Computed values

periodic bulk crystal of ZnO (P63mc), etch reaction ZnO(s) + 2 CH3OH(g) → Zn(OCH3)2(g) + H2O(g)
functional: rev-vdW-DF2//r2SCAN+rVV10
remark: only r2SCAN+rVV10 has a lab check's verdict
energy of the overall reaction per atom removed: 1.80 eV

amorphous phase of InGaZnO<sub>4</sub> (270 K/ps quench), O atom (bonded to 1 Ga and 2 Zn; to 1 Ga and 3 Zn without the defect; 2.72 Å from the defect) at an O vacancy holding one H (charge -1; as H on metal; the missing O was bonded to 2 In and 1 Ga; nearest metals Zn at 1.5 Å, In at 1.9 Å, Zn at 2.1 Å, Zn at 2.6 Å and Ga at 3.0 Å)
functional: HSE06 on r2SCAN geometries
remark: such values missed their lab check; a learned potential made the glass; metals trap two of the electrons, and in HSE06 such forms are almost never as stable as charge +1; includes a lasting rearrangement of the glass
C_Q(¹⁷O): 5.53 MHz

CH<sub>3</sub>CHCH<sub>3</sub> adsorbed on the W(110) surface
functional: rev-vdW-DF2
remark: this method missed its lab check
formation energy with CH<sub>4</sub>(g) and H<sub>2</sub>(g) as reference states: 1.24 eV

the gas-phase reaction Si(nBu)Cl3 → SiHCl3 + C4H8, C4H8: 1-butene
functional: ωB97M(2)//PBE0-D3(BJ)
remark: not checked against measurements
enthalpy of activation at 298 K (one step): 322.4 kJ mol⁻¹

dried a-SiO<sub>2</sub> with strained, exposed Si sites and 1.4 free OH/nm², reaction MoCl5 → MoCl4* + Cl* (opening one of the surface's Si-O bonds), 1.45 nm² cell
functional: rev-vdW-DF2//r2SCAN+rVV10
remark: not checked against measurements; one patch of a glass that a learned potential made; the slab has a lower form
reaction energy from the separated reactants to the adsorbed products: -2.70 eV

bulk ZnO (P63mc) in which tin occupies 6.25% of the zinc positions (impurity density 2.6×10²¹ cm⁻³), periodic array of neutral dopants, at the undoped r2SCAN lattice, no spin-orbit coupling
functional: HSE06 on r2SCAN geometries
remark: not checked against measurements
computed mean in-gap impurity-band position ⟨E<sub>IB</sub>⟩ − E<sub>VBM</sub>: 1.72 eV
computed in-gap impurity band minimum (energy above the VBM): 0.92 eV
computed energy above the VBM of the top of the impurity band in the bandgap: 2.00 eV
fractional occupation of the impurity band in the band gap: 100 %
Sn-projected weight of the in-gap impurity band: 29 %
contribution of the atoms neighboring Sn to the in-gap impurity band: 51 %

gas-phase dissociative electron attachment e⁻ + Hf(OiPr)3 → Hf(OiPr)2 + OiPr⁻
functional: r2SCAN-D4//ωB97X-D3(BJ)
remark: not checked against measurements
thermochemical threshold E<sub>th</sub>(0 K): 3.59 eV

splitting of chemisorbed N(CH<sub>3</sub>)<sub>2</sub> into adsorbed CH<sub>3</sub>NCH<sub>2</sub> and a hydrogen adatom on Al-terminated Al<sub>3</sub>Ta(110)
functional: harmonic transition-state theory on RPBE//rev-vdW-DF2
log₁₀ of the forward rate constant k<sub>f</sub> (s⁻¹) at 200 °C: 0.6
log₁₀ of the forward rate constant k<sub>f</sub> (s⁻¹) at 300 °C: 2.9
log₁₀ of the forward rate constant k<sub>f</sub> (s⁻¹) at 400 °C: 4.5
log10 of the backward rate constant in site⁻¹ s⁻¹ at 300 °C and unit coverages: 12.2

monoclinic hafnium oxide (P2<sub>1</sub>/c, monoclinic), Fe interstitial defect, charge -1, spin 1/2, about C1 symmetry, nucleus: Hf with 7 O at 2.08 to 2.28 Å and 1 Fe at 2.74 Å, 2.74 Å from the atom with the most spin
functional: HSE06 hybrid DFT
remark: hardly checked against measurements for such a metal; the orbital term is left out, and may be large; the isotropic part lacks core polarization
¹⁷⁷Hf HFC principal value A<sub>ii</sub> (lowest in magnitude): -5.90 MHz
principal component of A(¹⁷⁷Hf) with the second-largest magnitude: -8.92 MHz
largest-magnitude principal value of the ¹⁷⁷Hf hyperfine tensor: -17.3 MHz

polar orthorhombic (Pca21) ZrO2 with Mg on 3.12% of the cation sites and compensating vacancies on 1.56% of the O sites, (001) film at 0% biaxial strain, one quasi-random Zr31MgO63 cell, uniform polarization reversal with oxygen crossing the cation planes, through Pbcm
functional: r2SCAN meta-GGA
remark: not checked against measurements
ΔE<sub>sw</sub> (switching barrier): 138.6 meV per formula unit
relative energy of the reversed state (initial state = 0, dopants not redistributed): 0.0 meV per formula unit
ferroelectric polarization P<sub>s</sub> along c, half of the total reversal 2P_s: 66.9 μC/cm²

Ta on Zr's site beside an adatom of H in free-standing monolayer 1T-ZrS2
functional: HSE06 hybrid DFT
remark: depends on the cell's size; the same atoms are lower as another defect; such values missed their lab check
trap level E<sub>t</sub> − E<sub>v</sub> (0/−1): 2.13 eV
trap depth E<sub>c</sub> − E<sub>t</sub> (0/−1): -0.08 eV
(0/-1) charge transition level relative to the vacuum level: -4.97 eV

vacant O site near the boundary between non-crystalline Al<sub>2</sub>O<sub>3</sub> and non-crystalline In<sub>3</sub>GaZn<sub>2</sub>O<sub>8</sub>, 1.4 Å into the amorphous Al2O3 from interface 2, at a site bonded to 3 Al
functional: HSE06 hybrid DFT
remark: one site in one model; one charge is only metastable; a nearby site is lower; a lower state of another sort isn't counted; includes a wider rearrangement of the stack; a lower structure may be missing; this method missed its lab check; includes rebonding
mass-weighted distortion ΔQ (+2/0): 21.5 amu^½ Å

NbI_ads → Nb_ads + I_ads on NbSi<sub>2</sub>(10-12), Si-terminated
functional: optB88-vdW//rev-vdW-DF2
remark: the same calculation in rev-vdW-DF2 missed its lab check
E<sub>a</sub> from the adsorbed reactant: 0.83 eV

clean Si(001)-(2×1) surface, band of the symmetric Ge-H stretch of GeH3 bonded to Ge (one mode per cell) at the reacting site after the step GeH4(g) → GeH3* + H* (at neighbouring atoms of two dimers in one row (bare Si and bare Ge)), 2.4 nm² cell
functional: r2SCAN+rVV10
remark: the product may have lower forms
harm. freq.: 2135 1/cm
ν<sub>anh</sub> (Morse estimate): 2057 1/cm
ω<sub>harm</sub> (D in place of H): 1513 1/cm

*CH<sub>3</sub>C(O)NC → *CH<sub>2</sub>C(O)NC + *H over Ni(111)
functional: rev-vdW-DF2
remark: not checked against measurements
ΔE<sub>rxn</sub> (species adsorbed separately): 0.71 eV

S on the Al site at the Σ5 (210)[001] symmetric tilt grain boundary of L1_2 Al<sub>3</sub>Sc, 0.89 solute atoms per nm²
functional: RPBE
remark: not checked against measurements
segregation energy at the most favorable site relative to the corresponding bulk Al<sub>3</sub>Sc site, negative if segregating: -1.21 eV

polar orthorhombic (Pca21) HfO<sub>2</sub> with Ba on 3.12% of the cation sites and compensating vacancies on 1.56% of the O sites, (001) film at +2% biaxial strain, one quasi-random Hf31BaO63 cell, uniform polarization reversal with oxygen crossing the cation planes, through Pbcm
functional: DFT (PBEsol)
remark: the same calculation in r2SCAN+rVV10 missed its lab check; real films switch at far lower fields
forward intrinsic coercive field (maximum-slope estimate from the switching path): 18.2 MV/cm
homogeneous-switching coercive field from the path's steepest slope, backward: 17.3 MV/cm

HfCl4 adsorbed on bare TiN(111), ending in Ti, coverage 1.08 per nm², intact
functional: r2SCAN+rVV10
remark: the program warned about an electronic state; partly dissociated, with a bond stretched by over 18%; may include a change of the slab's magnetic state; the slab's magnetism is unchecked; the slab's magnetism is probably much exaggerated; at best metastable, as a reacted form is lower in r2SCAN+rVV10
Bader charge on the adsorbate (net, positive for electron loss): -2.05 e
Φ(with adsorbate) − Φ(without adsorbate): -0.11 eV
modulus of the adsorbate's Hirshfeld-projected spin magnetic moment: 0.14 μB

decomposition of adsorbed CCCC to adsorbed CCC and adsorbed atomic carbon on the Mo(110) surface
functional: rev-vdW-DF2
d<sub>TS</sub>(C–C) of the breaking bond: 1.93 Å
modulus of the imaginary harmonic frequency of the transition structure on a rigid slab: 426 1/cm
net Bader charge of the adsorbate at the transition state: -2.66 e
zero-point energy contribution to the forward activation barrier: -0.06 eV

cubic nickel monoaluminide (Pm-3m, cubic), free-standing (110) nanofilm (thickness 2.23 nm), 11 atomic layers, 300 K, current along [001]
functional: r2SCAN meta-GGA
remark: not checked against measurements
ballistic conductance per unit width for a Fermi level shift of -0.2 eV: 26.6 G₀/nm
ballistic conductance per unit width for a Fermi level shift of -0.1 eV: 26.7 G₀/nm
ballistic conductance per unit width for a Fermi level shift of +0.1 eV: 27.2 G₀/nm
ballistic conductance per unit width for a Fermi level shift of +0.2 eV: 26.0 G₀/nm

a-In–Ga–Zn–O with cation ratio In:Ga:Zn = 1:1:2, In atom (neighbours O at 2.03, 2.05 and 2.05 Å; H at 1.81 Å; nearest metal Zn at 3.10 Å; 1.81 Å from the defect) at an O vacancy holding one H (charge +1; as H on metal; the missing O was bonded to 1 In, 1 Ga and 2 Zn; nearest metals In at 2.0 Å, Zn at 2.3 Å, Zn at 2.4 Å, Ga at 2.7 Å and Zn at 3.5 Å)
functional: LAK ΔSCF on r2SCAN geometries
remark: not checked against measurements; a learned potential made the glass; includes a lasting rearrangement of the glass; without the cell's charged background, about 0.2 eV higher per unit of positive charge
In 3d core-level shift (CLS) from the mean In binding energy in the pristine film: 0.51 eV

the gas-phase reaction SbCl2(OH) → SbCl2 + OH
functional: ωB97M(2)//PBE0-D3(BJ)
remark: not checked against measurements
bond dissociation enthalpy at 298 K: 360.9 kJ mol⁻¹

electron-impact ion-pair formation from gas-phase C<sub>2</sub>F<sub>5</sub> giving CF<sub>3</sub>CF⁺ and F⁻, parent molecule: pentafluoroethyl radical
functional: CCSD(T)//ωB97X-D3(BJ)
remark: not checked against measurements
thermochemical threshold E<sub>th</sub>(0 K): 11.82 eV

β-Si3N4 (P63/m), Al on Si's site next to Si on N's site, charge +2, C1 symmetry, local vibrational mode: the highest of 3, mostly of atoms other than the defect's Al, in a phonon gap
functional: PBEsol at r2SCAN's lattice
remark: its lab check passed, but had no case like this
harm. freq.: 803 1/cm